At the vdW-DF3-opt2 level, monoclinic chlorate of potash shows a net magnetic moment of 0.00 μB/atom.

According to r2SCAN+rVV10, RbTlTe3 (space group C2/c) has a net magnetic moment of 0.00 μB/atom.

According to r2SCAN+rVV10, Li3Be2I7 (space group C2/m) has a net magnetic moment of 0.00 μB/atom.

At the r²SCAN level, tetragonal VCdAgO₄ (space group P4̄2₁m) shows a net magnetic moment of 0.00 μB/atom.

At the r²SCAN level, orthorhombic AlMgSi (space group Pnma) shows a net magnetic moment of 0.00 μB/atom.

At the r²SCAN level, orthorhombic niobium(V) oxide (space group Pbam) shows a net magnetic moment of 0.00 μB/atom.

At the r²SCAN level, rhombohedral strontium azide (space group R3̄m) shows a net magnetic moment of 0.00 μB/atom.

At the r2SCAN+rVV10 level, monoclinic Bi₄RuBr₂ (space group C2/m) shows a net magnetic moment of 0.00 μB/atom.

According to r2SCAN+rVV10, trigonal magnesium phosphide (space group P3̄m1) has a net magnetic moment of 0.00 μB/atom.

At the r2SCAN+rVV10 level, tetragonal GaLiGeSe₄ (space group I4̄) shows a net magnetic moment of 0.00 μB/atom.

According to r²SCAN, cubic RuFeMnTa (space group F4̄3m) has a net magnetic moment of 0.00 μB/atom.

According to GGA-PBE, TiCu4Ag (space group F-43m) has a net magnetic moment of 0.00 μB/atom.